[r2SCAN+U shifted to the HSE06 gap] monoclinic ordered Ba₀.₁₂₅Sr₀.₈₇₅MoO₃ (P2): index of refraction at 589 nm = 2.26
[DFT-r2SCAN] hexagonal Ni₅Pt (P-62m): platinum electric field gradient (V_zz) = 0.79 ×10²¹ V/m², asymmetry parameter η of the Pt EFG tensor = 0.00
[r2SCAN with HSE06 band edges] baddeleyite-type hafnium oxide, C dopant on a Hf site, growth conditions giving the lowest defect formation energy: formation energy at the VBM for charge state -3 = 15.51 eV, formation energy at the VBM for charge state -4 = 20.26 eV
[r2SCAN + SOC] orthorhombic FeRuIr₂ (Pmmm): MAE density = 3.19 MJ/m³, anisotropy energy E_ani = 1.1 meV per magnetic atom
[r2SCAN+rVV10] Sb₂Se₃(100) (Pnma) covered by LiPd(10-10) (P-6m2) (remark: this method failed a lab check: work of separation): interfacial work of separation = 1.58 J m⁻²
[r2SCAN + SOC] rhombohedral Rb₅InPb₈ (R-3m) (remark: The undoped crystal's own electrons and holes change the coefficient by 10 μV/K or more up to 10¹⁹ per cm³ at 600 K and up to 10²⁰ at 900 K, and the second set's often at heavier doping and lower temperature too. Those values hang on the gap, and on giving electrons and holes the same relaxation time. r2SCAN usually makes a gap too narrow. HSE06 gives these bands a gap of 0.50 eV): Seebeck tensor component S_aa at 600 K without doping = -27 μV K⁻¹, Seebeck tensor component S_aa at 900 K without doping = 8 μV K⁻¹, Seebeck coefficient S_c of the undoped material at 900 K = -68 μV K⁻¹
[r2SCAN+rVV10 with HSE06 band edges] vertical BiBrTe/GaSe heterostructure of monolayers: CBM of BiBrTe relative to GaSe = -1.251 eV
[r2SCAN+rVV10] Zn(0001) on Sc-ended ScB2(11−21) (aluminium diboride structure): min(W_sep, 2γ_metal) = 1.31 J m⁻², wetting angle = 0 deg
[DFT-r2SCAN] orthorhombic Ho₂UN₄ (Pbam) (remark: 4f levels left out): formation enthalpy with spin-orbit coupling = -1.902 eV/atom
[r2SCAN+U] tetragonal Ba₂SrCu₂HgO₆ (P4/mmm): mercury electric field gradient (V_zz) = -78.9 ×10²¹ V/m², asymmetry parameter η of the Hg EFG tensor = 0.00, magnitude of C_Q(Hg) = 739 MHz, highest pure quadrupole resonance frequency of mercury = 369 MHz
[HSE06 + SOC] trigonal BaSr₂Te₃ (P-3m1): intrinsic carrier concentration at 900 K = 2e+14 per cm³
[DFT-r2SCAN] double perovskite La₂NiIrO₆, 193Ir Mössbauer parameters: Ir quadrupole splitting = -4.26 mm/s, iridium electric field gradient (V_zz) = -27.5 ×10²¹ V/m², asymmetry parameter η of the Ir EFG tensor = 0.21
[r2SCAN+rVV10] trigonal GeS (germanium monosulfide) (P3m1): one-dimensional rms displacement of Ge atoms at 298 K = 0.132 Å, one-dimensional rms displacement of S atoms at 298 K = 0.132 Å
[r2SCAN + SOC] orthorhombic LaFeIn₂ (Cmcm): MAE density = 0.70 MJ/m³, anisotropy energy E_ani = 0.42 meV per magnetic atom
[r2SCAN + SOC] monoclinic MnFeNi₄ (C2/m): MAE density = 0.77 MJ/m³, anisotropy energy E_ani = 0.054 meV per magnetic atom, anisotropy field = 1.2 T, hardness parameter κ = 0.63, BH_max limit = 488 kJ/m³
[r2SCAN + SOC] orthorhombic MoCrCoIr (Pmmm): Ir orbital moment for magnetization along the a axis = -0.003 μ_B